| crystal | case | functional | remark | result |
|---|---|---|---|---|
| aminated monoclinic HfO2(001), with 3.8 bridging NH2 and 3.8 bridging OH per nm², after adding 3.8 HF per nm² | one impact of a neutral 50 eV Ar atom, incident along the normal, on a line that passes 0.12 Å from F 0.3 Å above the top and 1.94 Å from Hf 0.8 Å below the top, slab at 0 K, depths below the host's highest atom, negative above it | r2SCAN molecular dynamics | the total energy wasn't well conserved; one trajectory, not a mean | kinetic energy of the slab (at 191.6 fs) 17.00 eV; kinetic energy of the slab (at 313.1 fs) 13.67 eV |
| uncovered W(110) substrate | one impact of a neutral 50 eV Ar atom, incident along the normal, on a line that passes 1.57 Å from W at the top and 1.69 Å from W at the top, slab at 0 K, depths below the host's highest atom, negative above it | r2SCAN molecular dynamics | one trajectory, not a mean | kinetic energy of the slab (at 108.4 fs) 13.72 eV; kinetic energy of the slab (at 153 fs) 6.87 eV; kinetic energy of the slab (at 655.4 fs) 7.25 eV |
| initially bare Cu(111), after adding 9.1 Cl per nm² | one impact of a neutral 15 eV Ar atom, incident along the normal, on a line that passes 0.84 Å from Cl 1.6 Å above the top and 0.17 Å from Cu 0.4 Å below the top, slab at 0 K, depths below the host's highest atom, negative above it | r2SCAN molecular dynamics | the total energy wasn't well conserved; one trajectory, not a mean | kinetic energy of the slab (at 53.9 fs) 6.24 eV; kinetic energy of the slab (at 70.5 fs) 6.86 eV; kinetic energy of the slab (at 102.9 fs) 5.42 eV; kinetic energy of the slab (at 145.6 fs) 5.01 eV; kinetic energy of the slab (at 203.7 fs) 6.02 eV; kinetic energy of the slab (at 257.3 fs) 4.70 eV |
| bare p(2×2)-reconstructed Si0.5Ge0.5(100) surface with buckled dimers | one impact of a neutral 15 eV Ar atom, incident along the normal, on a line that passes 0.80 Å from Ge at the top and 1.81 Å from Ge 1.5 Å below the top, slab at 0 K, depths below the host's highest atom, negative above it | r2SCAN molecular dynamics | one trajectory, not a mean | kinetic energy of the slab (at 246.9 fs) 4.29 eV; kinetic energy of the slab (at 540.9 fs) 2.74 eV |
| dimerized Si(100) (2×1) with a single Br chemisorbed on every dimer atom | one impact of a neutral 5 eV F atom, incident along the normal, on a line that passes 0.93 Å from Br 2.1 Å above the top and 0.70 Å from Si at the top, slab at 0 K, depths below the host's highest atom, negative above it | r2SCAN molecular dynamics | one trajectory, not a mean | kinetic energy of the slab (at 48.7 fs) 1.79 eV; kinetic energy of the slab (at 58.9 fs) 1.70 eV; kinetic energy of the slab (at 79.7 fs) 1.47 eV; kinetic energy of the slab (at 96.3 fs) 2.47 eV; kinetic energy of the slab (at 110.6 fs) 2.60 eV; kinetic energy of the slab (at 138.8 fs) 2.04 eV |
| non-crystalline SiO2 with Si-CH3 groups at 4.1 per nm² | one impact of a neutral 25 eV Kr atom, incident along the normal, aimed at a point 0.1 Å from the highest Si atom, on a line that passes 1.28 Å from H 1.7 Å above the top and 1.40 Å from C 0.8 Å above the top, slab at 0 K, depths below the host's highest atom, negative above it | r2SCAN molecular dynamics | the total energy wasn't well conserved; one trajectory, not a mean; a learned potential made the glass | kinetic energy of the slab (at 343.4 fs) 8.95 eV |